First-principles data

A (0001)-oriented surface of Sn (tin) in P6$_{3}$/mmc (15.1 Å film with H-terminated surfaces) was studied in GGA-PBEsol, where its work function equals 4.47 eV.
The (001) surface of rock-salt YBi in Fm-3m (15.8 Å film) was studied in RPBE, where its work function equals 3.84 eV.
A (111)-oriented film of CdZr$_{3}$ (around 8 angstroms thick, outermost cadmium swapped out for thallium) was studied in GGA-PBE, where its work function equals 4.01 eV.
Within DFT-LDA, a (010)-oriented surface of ordered NiGe$_{0.5}$Si$_{0.5}$ in Pmc2$_{1}$ (16.8 Å slab) is found to have a work function of 4.67 eV.
Within PBE+rVV10L, a (100)-oriented film of Ni$_{3}$Pt$_{2}$Co (slab thickness of about 13 Å, indexed in the ordered cell, Pt atoms nearest the surface replaced with Pd) is found to have a work function of 4.97 eV.
Within GGA-PBEsol, a (11$\bar{2}$0)-oriented surface of CoW in P$\bar{6}$m2 (6.7 Å slab) is found to have a work function of 4.26 eV.
Within AM05, a (11$\bar{2}$0)-oriented film of NiAs (nickel arsenide) (around 7 angstroms thick, outermost nickel swapped out for cobalt) is found to have a work function of 4.86 eV.
The (10-10) surface of AuAg in R-3m (4.2 Å film) was studied in GGA-PBE, where its work function equals 4.83 eV.